First-principles data

InNi2 (Fd-3m, no. 227) was studied in mBEEF, where its density of states within about 0.2 eV of the Fermi level equals 1.129 states/eV per atom and its energy relative to the P63/mmc structure equals 0.32 meV/atom.
Within PET-OMat-S (machine-learned potential), Co5Ni2Pt2Ru (P4mm, no. 99) is found to have a lowest optical phonon at the zone centre (negative if imaginary) of 66.70 cm⁻¹.
CdIn4S3 (P2/c, no. 13) was studied in PET-OMAD-S (machine-learned potential), where its formation energy equals -0.32 eV per atom.
Within mBJ, Mg7S5Se2 (R-3m, no. 166) (-2.4% biaxial strain in the (0001) plane) is found to have a mean electron effective mass of 0.37 electron masses.
ordered SnS1.5Se0.5 (P3m1, no. 156) (+3% biaxial strain in the (0001) plane) was studied in r2SCAN+D3(BJ), where its strain normal to the (0001) plane equals -2.423 %.
Within EAM (force field), Co4CuPt5 (P4/mmm, no. 123) (+3% biaxial strain in the (001) plane, other dimensions held) is found to have an energy relative to the unstrained cell of 34.27 meV/atom and a mean in-plane stress, positive in tension of 13.49 GPa.
HfO6ScTa (P-31c, no. 163) (-0.75% biaxial strain in the (0001) plane) was studied in DFT-HSE06, where its calculated band gap equals 5.20 eV.
Cu2HgSSiTe3 (Cm, no. 8) was studied in SevenNet-0 (machine-learned potential), where its bulk modulus equals 41 GPa.